Simulation summary

DFT (r2SCAN) predicts that diffusion of the N self-interstitial along the (0001) twin boundary in WC-type TaN (remark: not checked against measurements) has a ΔE$_{seg}$ (reference: same defect in bulk TaN, negative = segregation favored) of 0.14 eV.